{"formula": "CoCu", "sg": "#166", "case": "uniaxial strain ε = +0.75% along [11-20]", "xc": "MS2", "DOS within ~0.2 eV of EF [states/eV per atom]": 0.469, "Fermi velocity averaged over the Fermi surface [10⁵ m/s]": 5.704, "DOS spin polarization near EF [%]": -33.88, "maximum atom-resolved spin moment [μB]": 1.817}